First-principles data

crystal, space group, system, theory, remark, (0/-1) charge transition level above the VBM at -1.5% hydrostatic volume change [eV], (0/-1) charge transition level above the VBM at +1.5% hydrostatic volume change [eV], "CTL (0/-1) referenced to the valence band edge, -2% in-plane biaxial strain on (001) [eV]", "CTL (0/-1) referenced to the valence band edge, +2% in-plane biaxial strain on (001) [eV]", "defect level E(0/-1) − Ev in the most stable orientation, uniaxially stressed along [100] to -1% strain [eV]", "defect level E(0/-1) − Ev in the most stable orientation, uniaxially stressed along [100] to +1% strain [eV]"
beta-Si3N4, P63/m, "(B_Si + Ti_Si) complex, energetically preferred configuration in each charge state", HSE06, the supercell may bias an open shell's anisotropy; not checked against measurements, 0.780, 0.785, 0.618, 0.962, 0.763, 0.814
alpha-Al2O3, -, "(Ca_Al + Ca_Al) complex, energetically preferred configuration in each charge state", HSE06, the supercell may bias an open shell's anisotropy; not checked against measurements, 1.462, 1.526, 1.400, 1.393, 1.486, 1.480